Simulation summary

According to r²SCAN+D3(BJ), HfW2S8 [P-3m1] has a density ρ of 4.791 g/cm^3, a ⟨dNN⟩ of 2.202 Å, a unit-cell edge length a of 7.179 Å, a c-axis length of 6.232 Å and a first-shell ⟨d⟩ at the S site of 2.186 Å.

At the GGA-PBEsol level, Ru2FeAl [Fm-3m] (biaxial ε∥ = -0.8%, (110) plane) (remark: not the ground state) shows a density ρ of 9.325 g/cm^3, a ⟨dNN⟩ of 2.533 Å, a smallest first-neighbour distance of aluminum of 2.535 Å, a distance from Al to its farthest first-shell neighbor of 2.555 Å and a strain component in the direction normal to (110) of 0.543 %.

At the r²SCAN+rVV10 level, Ti2S2SeTe [Cm] shows a density ρ of 4.557 g/cm^3, a ⟨dNN⟩ of 2.493 Å, a unit-cell edge length a of 13.80 Å, a unit-cell edge length b of 3.513 Å, a c-axis length of 6.122 Å and an angle β between the conventional lattice vectors a and c of 115.8 deg.

According to r2SCAN meta-GGA, TiCo6Si5 [Cmmm] has a density ρ of 6.876 g/cm^3, a ⟨dNN⟩ of 2.379 Å, a unit-cell edge length a of 3.934 Å, a unit-cell edge length b of 11.89 Å, a c-axis length of 5.594 Å and a ⟨dNN⟩ (Si site, 8-fold coordination) of 2.410 Å.

At the GGA-PBEsol level, CrPt6P [P4/mmm] shows a density ρ of 17.84 g/cm^3, a ⟨dNN⟩ of 2.732 Å, a unit-cell edge length a of 3.864 Å, a c-axis length of 7.815 Å and a ⟨dNN⟩ (P site, 12-fold coordination) of 2.751 Å.

In the lab, ZnWO4 (sanmartinite (wolframite type), P2/c) shows a density of 7.872 g/cm³ (298 K, X-ray density, X-ray diffraction). At the GGA-PBEsol level, ZnWO4 [I41/a] shows a density ρ of 7.986 g/cm^3, a ⟨dNN⟩ of 1.857 Å, a unit-cell edge length a of 4.835 Å, a c-axis length of 11.14 Å and a ⟨dNN⟩ (Zn site, 8-fold coordination) of 2.279 Å.

According to GGA-PBEsol, Co5Ru4Ni [P3m1] has a density ρ of 10.78 g/cm^3, a ⟨dNN⟩ of 2.475 Å, a unit-cell edge length a of 2.595 Å, a c-axis length of 20.02 Å and a ⟨dNN⟩ (Ru site, 12-fold coordination) of 2.567 Å.

In the lab, SiI4 (cubic, Pa-3) shows a density of 4.12 g/cm³. According to r²SCAN+D3(BJ), SiI4 [I-42m] has a density ρ of 4.087 g/cm^3, a ⟨dNN⟩ of 2.440 Å, a unit-cell edge length a of 6.226 Å, a c-axis length of 11.23 Å and a ⟨dNN⟩ (Si site, 4-fold coordination) of 2.440 Å.

According to r2SCAN meta-GGA, IrRuZnGa [F-43m] (biaxial ε∥ = -2%, (110) plane) has a density ρ of 13.42 g/cm^3, a ⟨dNN⟩ of 2.549 Å, a smallest first-neighbour distance of gallium of 2.547 Å, a distance from Ga to its farthest first-shell neighbor of 2.619 Å and a strain component in the direction normal to (110) of 1.700 %.

Experiment gives La2CuO4 (I4/mmm) a = 3.814, c = 13.15 Å (tetragonal, tetragonal approximation of orthorhombic structure). Experiment gives La2CuO4 (Cmce) a density of 7.03 g/cm³ (single crystal, annealed in N2). At the GGA-PBEsol level, T′-La2CuO4 shows a density ρ of 6.865 g/cm^3, a ⟨dNN⟩ of 2.194 Å, a unit-cell edge length a of 3.962 Å, a c-axis length of 12.49 Å and a ⟨dNN⟩ (La site, 4-fold coordination) of 2.353 Å.

According to r2SCAN meta-GGA, Zr2TiPd2Si3 [Cmc21] has a density ρ of 6.744 g/cm^3, a ⟨dNN⟩ of 2.501 Å, a unit-cell edge length a of 3.849 Å, a unit-cell edge length b of 10.39 Å, a c-axis length of 12.99 Å and a ⟨dNN⟩ (Pd site, 4-fold coordination) of 2.443 Å.

According to r2SCAN meta-GGA, Hf4TiMo [Amm2] has a density ρ of 11.69 g/cm^3, a ⟨dNN⟩ of 2.851 Å, a unit-cell edge length a of 3.336 Å, a unit-cell edge length b of 4.848 Å, a c-axis length of 15.07 Å and a ⟨dNN⟩ (Mo site, 8-fold coordination) of 2.831 Å.

At the r2SCAN meta-GGA level, Ag3In2Sn3 [R-3m] shows a density ρ of 8.153 g/cm^3.

According to HSE06 hybrid DFT, NaBaZnBi [F-43m] has a density ρ of 5.477 g/cm^3, a ⟨dNN⟩ of 3.498 Å, a unit-cell edge length a of 8.078 Å and a ⟨dNN⟩ (Zn site, 8-fold coordination) of 3.498 Å.

At the HSE06 hybrid DFT level, LaScAg2Cd2Sb4 [P3m1] shows a density ρ of 6.853 g/cm^3, a ⟨dNN⟩ of 2.905 Å, a unit-cell edge length a of 4.584 Å, a c-axis length of 29.60 Å and a ⟨dNN⟩ (Sb site, 7-fold coordination) of 2.994 Å.

According to r²SCAN+D3(BJ), Sn3ZrS4Se4 [P2/m] has a density ρ of 5.013 g/cm^3, a ⟨dNN⟩ of 2.616 Å, a unit-cell edge length a of 6.103 Å, a unit-cell edge length b of 3.737 Å, a c-axis length of 12.95 Å and an angle β between the conventional lattice vectors a and c of 91.28 deg.